At the WC level, NaAsS2 (space group Pm, no. 6) (remark: doubtful) shows a hole mass (harmonic mean over directions) of 0.230 m_e.

According to optB88-vdW, Rb2CaMgSb2 (space group P-4m2) (remark: doubtful) has a hole mass (harmonic mean over directions) of 0.852 m_e.

According to AM05, LiZnNO4 (space group I-4) (remark: doubtful) has a hole mass (harmonic mean over directions) of 3.485 m_e.

According to DFT-PBEsol, AgScSO5 (space group C2/c, no. 15) has a hole mass (harmonic mean over directions) of 3.106 m_e.

According to DFT-PBEsol, Fr2NaInF6 (space group Fm-3m) (remark: doubtful) has a hole mass (harmonic mean over directions) of 1.919 m_e.

According to DFT (LDA), ScInAl2N4 (space group P-4m2, no. 115) has a hole mass (harmonic mean over directions) of 0.986 m_e.

At the WC level, LaSeF (space group R-3m, no. 166) shows a hole mass (harmonic mean over directions) of 0.728 m_e.

According to DFT-PBEsol, CsGaAsH (space group P3m1, no. 156) (remark: doubtful: two programs disagree under PBEsol) has a hole mass (harmonic mean over directions) of 0.748 m_e.

At the optB86b-vdW level, Cs2Sn2PSb (space group P3m1, no. 156) shows a hole mass (harmonic mean over directions) of 0.366 m_e.

At the DFT-r2SCAN level, CsLiCu2Br4 (space group I222, no. 23) shows a hole mass (harmonic mean over directions) of 1.749 m_e.

According to GLLB-SC, Mg2BeP2 (space group P3m1, no. 156) has a hole mass (harmonic mean over directions) of 0.487 m_e.

At the DFT-PBEsol level, Rb2CaF4 (space group I4/mmm, no. 139) (remark: doubtful) shows a hole mass (harmonic mean over directions) of 4.780 m_e.